| compound | space group | functional | states at the Fermi level [per eV per atom] |
|---|---|---|---|
| Ba2La3Te6 | C2/m | r²SCAN+rVV10 | 0.34 |
| Sc3GaO | P63/mmc | r2SCAN meta-GGA | 0.59 |
| triclinic Ni$_{7}$Pt$_{5}$ intermetallic | P1 | r2SCAN meta-GGA | 0.79 |
| monoclinic Ba$_{5}$P$_{5}$I$_{3}$ | C2/m | r²SCAN+rVV10 | 0.14 |
| tetragonal CoPdGa$_{2}$ intermetallic | P4/mmm | r2SCAN meta-GGA | 0.31 |
| orthorhombic YbNiSn intermetallic | Pnma | r2SCAN meta-GGA | 1.00 |
| orthorhombic YMg$_{2}$ intermetallic | Pnma | r2SCAN meta-GGA | 0.67 |
| Ti3Au2In3 | P-62m | r2SCAN meta-GGA | 0.59 |
| cubic Ca$_{4}$Ni intermetallic | Pm$\bar{3}$m | r2SCAN meta-GGA | 0.65 |
| tetragonal VPt$_{2}$Ag intermetallic | P4/mmm | r2SCAN meta-GGA | 0.73 |
| orthorhombic Sc$_{6}$Cu$_{2}$Au intermetallic | Immm | r2SCAN meta-GGA | 0.79 |
| cubic iron aluminum silicide Fe$_{2}$AlSi | Fm$\bar{3}$m | r2SCAN meta-GGA | 0.63 |
| cubic YPd$_{4}$In intermetallic | F$\bar{4}$3m | r2SCAN meta-GGA | 0.48 |
| skutterudite BaRu$_{4}$Sb$_{12}$ | - | r2SCAN meta-GGA | 0.38 |
| monoclinic La$_{4}$Mg$_{3}$Ir$_{2}$ intermetallic | P2/m | r2SCAN meta-GGA | 0.64 |
| cubic holmium iron oxide Ho$_{2}$Fe$_{2}$O$_{7}$ | Fd$\bar{3}$m | r²SCAN+U | 0.17 |
| monoclinic La$_{3}$Pd$_{2}$Al$_{4}$ intermetallic | C2/m | r2SCAN meta-GGA | 0.71 |
| triclinic palladium ruthenium fluoride PdRuF$_{5}$ | P$\bar{1}$ | r2SCAN meta-GGA | 0.21 |
| orthorhombic chromium phosphide Cr$_{8}$P$_{5}$ | Amm2 | r2SCAN meta-GGA | 0.39 |
| SrZnIn4 | Cmcm | r2SCAN meta-GGA | 0.33 |
| monoclinic Nb$_{2}$V$_{2}$W$_{3}$ intermetallic | C2/m | r2SCAN meta-GGA | 0.91 |
| orthorhombic cobalt germanide CoGe$_{2}$ | Cmce | r2SCAN meta-GGA | 0.33 |
| rhombohedral YCoNi$_{2}$ intermetallic | R$\bar{3}$m | r2SCAN meta-GGA | 0.85 |
| rhombohedral Sc$_{2}$CSe | R$\bar{3}$m | r2SCAN meta-GGA | 0.050 |
| Ni4Co2PdSe12 | C2/m | r²SCAN+rVV10 | 0.41 |
| cubic iron aluminum germanide Fe$_{7}$Al$_{4}$Ge$_{6}$ | Im$\bar{3}$m | r2SCAN meta-GGA | 0.33 |
| YRhCu | P-6m2 | r2SCAN meta-GGA | 0.50 |
| BaMgZnGa | R3m | r2SCAN meta-GGA | 0.66 |
| hexagonal Ca$_{2}$Ag$_{6}$Ga$_{3}$ intermetallic | P$\bar{6}$2m | r2SCAN meta-GGA | 0.40 |
| monoclinic zirconium selenide Zr$_{2}$Se$_{3}$ | C2/m | r2SCAN meta-GGA | 0.50 |
| cubic ScRhCuSn intermetallic | F$\bar{4}$3m | r2SCAN meta-GGA | 0.48 |
| orthorhombic Ba$_{3}$Au intermetallic | Pnma | r2SCAN meta-GGA | 0.87 |